Ga₄SiO₈ (space group No. 12), interstitial Ca atom (Caᵢ)
functional: a hydrogen-like model (on r²SCAN's band mass)
remark: a hydrogen-like estimate
defect's donor level, below the conduction-band bottom: 0.04 eV
defect's deepest level, from the nearer band edge: 0.16 eV

indium sulfide (InS) (space group No. 58), substitutional Co impurity at the In site (CoIn)
functional: r²SCAN, against HSE06's band edges
defect's donor level, below the conduction-band bottom: 1.78 eV
defect's acceptor level, above the valence-band top: 0.76 eV
defect's deepest level, from the nearer band edge: 0.76 eV

aluminum tin oxide (Al₂SnO₅) (space group No. 63), substitutional Cr impurity at the Al site (CrAl)
functional: r²SCAN, against HSE06's band edges
defect's donor level, below the conduction-band bottom: 2.60 eV
defect's deepest level, from the nearer band edge: 2.50 eV

CuPt-ordered GaInP₂, interstitial H atom (Hᵢ)
functional: r²SCAN, against HSE06's band edges
defect's donor level, below the conduction-band bottom: 0.40 eV
defect's acceptor level, above the valence-band top: 1.09 eV
defect's deepest level, from the nearer band edge: 0.40 eV
formation energy of interstitial H⁺ at the valence-band top, from H2 gas: 0.91 eV

Cd₅OS₄ (space group No. 119), substitutional Na impurity at the Cd site (NaCd)
functional: r²SCAN, against HSE06's band edges
defect's donor level, below the conduction-band bottom: 1.12 eV
defect's acceptor level, above the valence-band top: 0.62 eV
defect's deepest level, from the nearer band edge: 0.62 eV
peak of the defect's emission: 0.67 eV
defect's classical barrier to capture: 0.22 eV

FeSi-type RuSi, substitutional Rh impurity at the Ru site (RhRu)
functional: r²SCAN, against HSE06's band edges
defect's donor level, below the conduction-band bottom: 0.15 eV
defect's deepest level, from the nearer band edge: 0.15 eV

MgZrO3 (space group R3c), interstitial Ar
functional: r²SCAN, against HSE06's band edges
defect's donor level, below the conduction-band bottom: 4.32 eV
defect's acceptor level, above the valence-band top: 6.09 eV
defect's deepest level, from the nearer band edge: 2.14 eV

strontium zirconium oxide (Sr₂Zr₇O₁₆) (space group No. 148), interstitial Mg atom (Mgᵢ)
functional: r²SCAN, against HSE06's band edges
defect's donor level, below the conduction-band bottom: 1.19 eV
defect's deepest level, from the nearer band edge: 1.19 eV

calcium magnesium copper phosphide (Ca₃Mg₂Cu₂P₄) (space group No. 164), interstitial Zn atom (Znᵢ)
functional: r²SCAN, against HSE06's band edges
defect's donor level, below the conduction-band bottom: 0.73 eV
defect's deepest level, from the nearer band edge: 0.23 eV

AlZnAsSe (space group No. 160), substitutional Sb impurity at the Se site (SbSe)
functional: r²SCAN, against HSE06's band edges
defect's donor level, below the conduction-band bottom: 2.17 eV
defect's acceptor level, above the valence-band top: 0.42 eV
defect's deepest level, from the nearer band edge: 0.42 eV

wurtzite-derived WZn₃N₄, substitutional vanadium impurity at the Zn site
functional: r²SCAN, against HSE06's band edges
defect's donor level, below the conduction-band bottom: 1.28 eV
defect's acceptor level, above the valence-band top: 3.44 eV
defect's deepest level, from the nearer band edge: 1.43 eV

SnMg₂GeN₄ (space group No. 31), interstitial Na atom (Naᵢ)
functional: a hydrogen-like model (on r²SCAN's band mass)
remark: a hydrogen-like estimate
defect's donor level, below the conduction-band bottom: 0.03 eV
defect's deepest level, from the nearer band edge: 0.03 eV

monoclinic GeP, interstitial Al atom (Alᵢ)
functional: a hydrogen-like model (on r²SCAN+rVV10's band mass)
remark: a hydrogen-like estimate
defect's donor level, below the conduction-band bottom: 0.04 eV
defect's deepest level, from the nearer band edge: 0.04 eV

CdZnSi2P4 (space group I-4), interstitial F
functional: r²SCAN, against HSE06's band edges
defect's donor level, below the conduction-band bottom: 1.28 eV
defect's acceptor level, above the valence-band top: 0.85 eV
defect's deepest level, from the nearer band edge: 0.85 eV

As₄S₄ (space group No. 15), interstitial Na atom (Naᵢ)
functional: r²SCAN+rVV10, against HSE06's band edges
defect's donor level, below the conduction-band bottom: 0.85 eV
defect's acceptor level, above the valence-band top: 1.51 eV
defect's deepest level, from the nearer band edge: 0.85 eV

Ag₃SbS₄ (space group No. 31), interstitial H atom (Hᵢ)
functional: r²SCAN, against HSE06's band edges
defect's donor level, below the conduction-band bottom: 0.42 eV
defect's deepest level, from the nearer band edge: 0.42 eV
defect's acceptor level, above the valence-band top: 0.77 eV
formation energy of interstitial H⁺ at the valence-band top: 0.36 eV

Mg₂GeSiN₄ (space group No. 31), substitutional vanadium impurity at the Si site
functional: r²SCAN, against HSE06's band edges
defect's donor level, below the conduction-band bottom: 1.74 eV
defect's deepest level, from the nearer band edge: 1.74 eV
defect's acceptor level, above the valence-band top: 3.65 eV

Mg3CdS4 (space group P-43m), Mn on Mg's site
functional: r²SCAN, against HSE06's band edges
defect's donor level, below the conduction-band bottom: 3.15 eV
defect's deepest level, from the nearer band edge: 0.62 eV

gallium aluminum phosphide (Ga₃AlP₄) (space group No. 215), substitutional Cr impurity at the Ga site (CrGa)
functional: r²SCAN, against HSE06's band edges
defect's donor level, below the conduction-band bottom: 1.59 eV
defect's acceptor level, above the valence-band top: 1.21 eV
defect's deepest level, from the nearer band edge: 1.08 eV

zinc blende CdSe, Cd self-interstitial (Cdᵢ)
functional: a hydrogen-like model (on r²SCAN's band mass)
remark: a hydrogen-like estimate
defect's donor level, below the conduction-band bottom: 0.02 eV
defect's deepest level, from the nearer band edge: 0.06 eV

magnesium boride (MgB₇) (space group No. 74), interstitial Cl atom (Clᵢ)
functional: a hydrogen-like model (on r²SCAN's band mass)
remark: a hydrogen-like estimate
defect's donor level, below the conduction-band bottom: 0.01 eV
defect's deepest level, from the nearer band edge: 0.01 eV

CdHgSeS (space group No. 160), interstitial Zn atom (Znᵢ)
functional: a hydrogen-like model (on r²SCAN's band mass)
remark: a hydrogen-like estimate
defect's donor level, below the conduction-band bottom: 0.00 eV
defect's deepest level, from the nearer band edge: 0.02 eV

chalcopyrite InCuSe₂, interstitial Na atom (Naᵢ)
functional: a hydrogen-like model (on r²SCAN's band mass)
remark: a hydrogen-like estimate
defect's donor level, below the conduction-band bottom: 0.00 eV
defect's deepest level, from the nearer band edge: 0.00 eV

indium telluride (In₄Te₃) (space group No. 58), interstitial Cl atom (Clᵢ)
functional: a hydrogen-like model (on r²SCAN+rVV10's band mass)
remark: a hydrogen-like estimate
defect's donor level, below the conduction-band bottom: 0.00 eV
defect's deepest level, from the nearer band edge: 0.00 eV